First-principles data

Compound & Symmetry & Functional & Remark & Energy of mixing from GaIn3N4 and GaSc3N4 in the Cm structure [meV/atom] \\
\hline
InSc$_{2}$GaN$_{4}$ & P1, triclinic & DFT (PBE) & doubtful: the cell and its end members may not have kept one structure & 37.62 \\